DFT results

At the PBEsol level, the Eu-Cd-Zn compound Eu₂CdZn (P4/mmm, no. 123) (external pressure of 3 GPa) shows a lattice parameter a of 3.627 Å, a unit-cell parameter c of 7.415 Å, a mass per unit volume of 8.200 g/cm^3, an average nearest-neighbor distance of 3.131 Å, a d_min(Cd–first shell) of 3.235 Å and a first-shell Cd bond distance (max.) of 3.708 Å.

According to PBEsol, an atomically thin sheet of W₂S₃Se has a lattice parameter a of 3.176 Å, a lattice parameter b of 5.496 Å, an average nearest-neighbor distance of 2.418 Å, a thickness between the outermost atoms of 3.290 Å, a d_min(W–first shell) of 2.393 Å and a first-shell W bond distance (max.) of 2.524 Å.